Relaxed structures from a DFT study of B on Si's site next to Ge on Si's site in SiC (P63mc); 4H polytype, on the Si site with 4 C at 1.89 to 1.90 Å

They can include metastable forms, forms that only their symmetry keeps from distorting, and reference structures, such as a clean host or a free molecule. Many lattices were held, and may come from another functional. Learned potentials proposed many of the starting structures, and made any amorphous part.

A supercell with the defect (1 B, 80 C, 1 Ge and 78 Si atoms, charge -1), relaxed in r2SCAN:
160
Lattice="-6.1558 10.6622 0 7.6948 -2.6655 -10.0772 -12.3116 -5.3311 0" pbc="T T T"
Si -1.539 2.664 -10.068
Si -3.081 5.334 -10.068
C -6.159 -5.33 -8.188
C -3.081 -5.331 -8.186
C -7.696 -2.668 -8.188
C -4.618 -2.665 -8.188
C -1.539 -2.666 -8.191
C 1.539 -2.664 -8.188
C 4.616 -2.665 -8.19
C -9.232 -0.001 -8.187
C -6.16 -0.003 -8.188
C -3.078 0.001 -8.193
C 0.002 0 -8.187
C 3.077 0.001 -8.191
C -10.773 2.669 -8.187
C -7.691 2.667 -8.207
C -4.628 2.665 -8.197
C -1.535 2.664 -8.181
C 1.54 2.665 -8.188
C -6.156 5.325 -8.209
C -3.078 5.336 -8.18
C 0 5.332 -8.189
Si -6.159 -3.555 -7.55
Si -3.079 -3.555 -7.558
Si 0 -3.561 -7.568
Si -4.619 -0.885 -7.561
Si -1.539 -0.888 -7.559
Si 4.613 -0.888 -7.555
Si -9.229 1.781 -7.564
Si -6.161 1.777 -7.562
Si -3.086 1.78 -7.566
Si 0.001 1.776 -7.553
Si 3.079 1.775 -7.55
Si -7.691 4.439 -7.57
Si -4.623 4.44 -7.565
Si -1.54 4.444 -7.556
Si 1.54 4.443 -7.557
Si -3.079 7.109 -7.554
Si 0 7.11 -7.557
Si -4.623 -6.216 -7.547
Si -7.696 -0.895 -7.548
Si 1.542 -0.887 -7.549
C -7.704 -6.222 -5.669
C -9.234 -3.555 -5.661
C -6.158 -3.554 -5.66
C -3.079 -3.553 -5.663
C -10.774 -0.889 -5.662
C -4.617 -0.881 -5.671
C -1.537 -0.887 -5.663
C 1.547 -0.882 -5.651
C -12.314 1.778 -5.662
C -9.236 1.778 -5.664
C -6.16 1.774 -5.664
C -3.08 1.779 -5.667
C 0.001 1.777 -5.66
C -7.693 4.44 -5.673
C -4.619 4.441 -5.666
C -1.539 4.444 -5.661
C -6.155 7.108 -5.667
C -3.08 7.108 -5.661
C -7.697 -0.902 -5.649
C -10.787 4.451 -5.647
Si -9.217 -5.32 -4.994
Si -6.19 -5.324 -5.005
Si -10.768 -2.668 -5.034
Si -7.696 -2.69 -4.992
Si -4.621 -2.657 -5.046
Si -1.538 -2.666 -5.04
Si -12.311 0.001 -5.037
Si -9.231 -0.004 -5.034
Si -6.161 -0.005 -5.036
Si -3.077 0.002 -5.042
Si 0.007 0 -5.033
Si -10.776 2.671 -5.034
Si -7.696 2.665 -5.041
Si -4.62 2.663 -5.042
Si -1.538 2.666 -5.04
Si -9.232 5.327 -5.046
Si -6.156 5.331 -5.043
Si -3.08 5.331 -5.04
Si -4.615 8.002 -5.035
Si -1.542 8 -5.036
C -10.772 -2.666 -3.15
C -4.616 -2.601 -3.175
C -3.069 0.009 -3.152
C -13.859 2.655 -3.152
C -7.693 2.658 -3.151
C -4.619 2.66 -3.152
C -1.536 2.668 -3.151
C -9.193 5.303 -3.171
C -6.148 5.333 -3.152
C -3.078 5.327 -3.151
C -9.148 -5.278 -3.111
C -7.696 -2.777 -3.109
C -12.312 0 -3.149
C -9.231 -0.014 -3.147
C -6.165 -0.012 -3.149
C 0.017 0.003 -3.146
C -10.784 2.677 -3.146
C -12.477 5.353 -3.131
C -7.693 7.998 -3.15
C -4.607 8.009 -3.148
B -7.709 -4.454 -2.527
Si -10.726 -4.444 -2.521
Si -12.304 -1.779 -2.52
Si -9.209 -1.819 -2.521
Si -6.186 -1.808 -2.524
Si -3.076 -1.767 -2.523
Si -13.852 0.888 -2.52
Si -10.772 0.889 -2.519
Si -7.695 0.88 -2.522
Si -4.621 0.878 -2.521
Si -1.526 0.891 -2.52
Si -9.231 3.547 -2.523
Si -15.369 3.595 -2.523
Si -12.348 3.582 -2.522
Si -6.156 3.553 -2.522
Si -3.078 3.55 -2.52
Ge -10.826 6.213 -2.524
Si -7.69 6.217 -2.522
Si -4.61 6.228 -2.52
Si -6.148 8.889 -2.519
C -13.85 6.216 -0.739
C -10.771 -4.441 -0.624
C -12.311 -1.778 -0.624
C -9.235 -1.78 -0.625
C -6.153 -1.78 -0.626
C -13.851 0.886 -0.624
C -10.772 0.888 -0.624
C -7.694 0.887 -0.625
C -4.617 0.886 -0.625
C -1.537 0.889 -0.623
C -15.388 3.553 -0.626
C -12.315 3.552 -0.625
C -9.233 3.555 -0.625
C -6.156 3.553 -0.626
C -3.078 3.552 -0.625
C -10.774 6.22 -0.556
C -7.695 6.219 -0.625
C -4.616 6.22 -0.624
C -9.233 8.884 -0.626
C -6.153 8.886 -0.622
Si -12.304 -5.327 -0.001
Si -13.849 -2.666 0.001
Si -10.77 -2.669 -0.002
Si -7.695 -2.7 -0.044
Si -12.312 -0.001 -0.001
Si -9.234 -0.007 -0.005
Si -6.157 -0.007 -0.003
Si -3.077 -0.001 -0.002
Si -16.922 2.669 -0.002
Si -13.853 2.667 -0.003
Si -10.778 2.668 -0.006
Si -7.695 2.663 -0.001
Si -4.618 2.663 -0.001
Si -15.362 5.345 -0.04
Si -12.347 5.342 -0.026
Si -6.155 5.331 0
Si -3.078 5.33 0.001
Si -7.694 7.997 -0.002
